Q: What does DFT (r2SCAN) give for ScHf2Co3 (space group P4/mmm)?
A: The interband ε2 (0.5 eV) is 25, the interband ε2 (0.75 eV) is 12, the interband ε2 (1 eV) is 9.8, the interband ε2 (1.25 eV) is 10, the interband ε2 (1.5 eV) is 13 and the interband ε2 (2 eV) is 12.

Q: What does DFT (r2SCAN) give for Ru4Ir5 (space group I4/mmm) (remark: metallic, and in good metals electrons carry most of the heat)?
A: The bulk over shear modulus is 1.49, the longitudinal sound speed is 6.15 km/s, the transverse sound speed is 3.66 km/s, the mean sound speed is 4.05 km/s, the Debye temperature is 502 K and the minimum lattice thermal conductivity is 1.3 W/(m K).

Q: What does DFT (r2SCAN) give for V3PtBe8 (space group P3m1)?
A: The site moments (Pt) is 0.04 μB.

Q: What does DFT (r2SCAN) give for Cu3TaNbO8 (space group P1)?
A: The electron density of states mass is 4.8 m_e, the effective density of conduction states at 300 K is 2.6e+20 per cm³, the distance to the next conduction band of its spin is 0.19 eV, the hole mass is 6.1 m_e, the hole density of states mass is 9.2 m_e and the effective density of valence states at 300 K is 7e+20 per cm³.